normal Al–O bond near the Al<sub>2</sub>O<sub>3</sub>/InAs interface on the In-terminated (001) face, 2.4 Å into the amorphous Al2O3 from interface 1, the upper cation-terminated (001) face of InAs against Al2O3, total charge 0, reaction: among the atoms of Al-O + H2, a step that breaks O-Al, O-Al, Al-O, Al-O, Al-O, Al-O and H-H and forms In-H, Al-O, Al-O, O-Al and O-H by HISS (remark: one path at one site in one model; a more direct path may be much lower; an end point may not be fully relaxed; HSE06 and r2SCAN have different tops; not checked against measurements) → TS energy referenced to the separated reactants, neutral site and gas-phase H<sub>2</sub> 1.11 eV
missing oxygen atom near the interface of o-Hf<sub>0.5</sub>Zr<sub>0.5</sub>O<sub>2</sub>(100) on a-Al<sub>2</sub>O<sub>3</sub>, 1.3 Å into the amorphous Al2O3 from interface 1, total charge 0, reaction: the O vacancy + H2 → 2 H on its cations by HISS (remark: one path at one site in one model; not checked against measurements) → TS energy referenced to the separated reactants, neutral site and gas-phase H<sub>2</sub> 1.67 eV, energy of the final state with respect to the neutral site plus free H<sub>2</sub> -0.68 eV